DFT results

PBEsol on HSE06 geometries gives the Mg_In defect in bixbyite In2O3 (charge +1, spin 1, on the In site with 6 O at a mean 2.19 Å, about C1 symmetry, nucleus: In with 5 O at 2.08 to 2.20 Å, 2.53 Å from the atom with the most spin) (remark: a lower, rearranged state exists) a CQ(¹¹⁵In) of -120 MHz and a Voronoi spin population of the atom of -0.001 electrons.
PBEsol on HSE06 geometries predicts that S on O's site in InGaZnO4 (P2/m) (Ga and Zn ordered in rows, charge +1, spin 1/2, on the O site with 2 Ga and 2 Zn at a mean 2.03 Å, about Cs symmetry, nucleus: In with 6 O at 2.12 to 2.26 Å, 3.38 Å from the atom with the most spin) (remark: this charge is never the stable one) has a CQ(¹¹⁵In) of 162 MHz and a Voronoi spin population of the atom of -0.001 electrons.